- KCu2AsS3 [P-1]: HSE Young's modulus 46.6 GPa, shear modulus 18 GPa, bulk modulus 34 GPa, universal index of elastic anisotropy 1.07
- ordered Cd0.5Zn0.5SiAs2 [I-4, No. 82]: HSE Young's modulus 103 GPa, shear modulus 41 GPa, bulk modulus 72 GPa, universal index of elastic anisotropy 0.54
- BiInS2 [P2_1/m, No. 11]: HSE Young's modulus 41.9 GPa, shear modulus 16 GPa, bulk modulus 47 GPa
- AgSSb [Pnma, No. 62]: HSE Young's modulus 38.7 GPa, shear modulus 14 GPa, bulk modulus 42 GPa